First-principles data

## P-1 HfZrO4(110) [baddeleyite (110)] on R3c LiNbO3(11-20)
r²SCAN+rVV10 with HSE06 band edges results
valence offset (film less substrate): 0.597 eV
conduction offset (film less substrate): 0.929 eV

## P-3m1 SnS2(0001) grown on Pnma CuSbS2(001)
r²SCAN+rVV10 with HSE06 band edges results
valence offset (film less substrate): -1.28 eV
conduction offset (film less substrate): -0.638 eV

## P-3m1 MgI2(0001) grown on R-3m Tl2O(0001)
r²SCAN+rVV10 with HSE06 band edges results
valence offset (film less substrate): -1.62 eV
conduction offset (film less substrate): 1.56 eV

## P2/c ZnWO4(111) on P21/c ZrO2(11-1)
r²SCAN+rVV10 with HSE06 band edges results
valence offset (film less substrate): -0.158 eV
conduction offset (film less substrate): -1.01 eV

## R-3m Sr3V2O8(0001) grown on Immm RbO(011)
r²SCAN+rVV10 with HSE06 band edges results
valence offset (film less substrate): -2.30 eV
conduction offset (film less substrate): -0.568 eV

## R-3m LaSb5O12(10-11) on P63/mmc InSe(0001)
r²SCAN+rVV10 with HSE06 band edges results
valence offset (film less substrate): -2.43 eV
conduction offset (film less substrate): 1.15 eV

## Pm-3m KMgF3(100) grown on Fm-3m LiF(100)
r²SCAN+rVV10 with HSE06 band edges results
valence offset (film less substrate): -0.0549 eV
conduction offset (film less substrate): -2.11 eV

## P4_2/mnm ZnF2(100) grown on Pnma CaSc2O4(001)
r²SCAN+rVV10 with HSE06 band edges results
valence offset (film less substrate): -2.12 eV
conduction offset (film less substrate): -1.16 eV

## Fm-3m RbI(100) on P-421m AgYTe2(001)
r²SCAN+rVV10 with HSE06 band edges results
valence offset (film less substrate): -1.61 eV
conduction offset (film less substrate): 1.56 eV

## Fm-3m NaF(100) grown on Pm-3m Ca3PN(110)
r²SCAN+rVV10 with HSE06 band edges results
valence offset (film less substrate): -6.96 eV
conduction offset (film less substrate): 0.255 eV

## P2_1/c La2SiO5(010) grown on F-43m NbFeSb(110)
r²SCAN+rVV10 with HSE06 band edges results
valence offset (film less substrate): -3.45 eV
conduction offset (film less substrate): 1.53 eV

## R-3c Cr2O3(0001) grown on R-3c Ga2O3(0001)
r²SCAN+rVV10 with HSE06 band edges results
valence offset (film less substrate): 1.42 eV
conduction offset (film less substrate): 1.33 eV

## Fm-3m RbF(100) grown on Cmc2_1 Rb2Se3(010)
r²SCAN+rVV10 with HSE06 band edges results
valence offset (film less substrate): -3.53 eV
conduction offset (film less substrate): 2.67 eV

## Cmc2_1 Ge2ON2(100) grown on R-3 CaPtF6(01-12)
r²SCAN+rVV10 with HSE06 band edges results
valence offset (film less substrate): 0.946 eV
conduction offset (film less substrate): 0.758 eV

## P4/nmm LaCuOS(102) on I-42d CuGaSe2(110)
r²SCAN+rVV10 with HSE06 band edges results
valence offset (film less substrate): -0.00288 eV
conduction offset (film less substrate): 1.49 eV

## Fm-3m NaBr(100) on Amm2 KNbO3(100)
r²SCAN+rVV10 with HSE06 band edges results
valence offset (film less substrate): 0.278 eV
conduction offset (film less substrate): 2.33 eV

## Fm-3m RbF(100) on F-43m ZnTe(110), fit 2
r²SCAN+rVV10 with HSE06 band edges results
valence offset (film less substrate): -3.13 eV
conduction offset (film less substrate): 2.57 eV

## P6_3mc GaN(11-20) grown on I4_1/amd TiO2(101), coincidence cell 2
r²SCAN+rVV10 with HSE06 band edges results
valence offset (film less substrate): 2.08 eV
conduction offset (film less substrate): 1.68 eV
measured: the interface of GaN with TiO2: valence band offset = 0.09 eV (GaN's edge is the higher, oxidised Ti film, XPS), conduction band offset = 0.34 eV (GaN's edge is the higher, oxidised Ti film, XPS)

## P63/mmc WSe2(0001) on Cmcm BaPdS2(010)
r²SCAN+rVV10 with HSE06 band edges results
valence offset (film less substrate): -0.387 eV
conduction offset (film less substrate): -0.173 eV

## Pnma BiF3(010) on P4/nbm BaAl2Te4(100)
r²SCAN+rVV10 with HSE06 band edges results
valence offset (film less substrate): -3.68 eV

## Fm-3m NaCl(100) grown on P6_3/mmc MnTe(10-10), coincidence cell 2
r²SCAN+rVV10 with HSE06 band edges results
valence offset (film less substrate): -2.34 eV
conduction offset (film less substrate): 3.28 eV

## Fm-3m SrO(100) on Immm Sr2PdO3(101)
r²SCAN+rVV10 with HSE06 band edges results
valence offset (film less substrate): -0.832 eV
conduction offset (film less substrate): 1.91 eV

## Fm-3m CaF2(111) grown on P2_1/m PbTi3O7(001)
r²SCAN+rVV10 with HSE06 band edges results
valence offset (film less substrate): -3.42 eV
conduction offset (film less substrate): 2.78 eV

## P6_3mc BeO(10-10) grown on Fm-3m NaBr(100)
r²SCAN+rVV10 with HSE06 band edges results
valence offset (film less substrate): -1.14 eV
conduction offset (film less substrate): 3.11 eV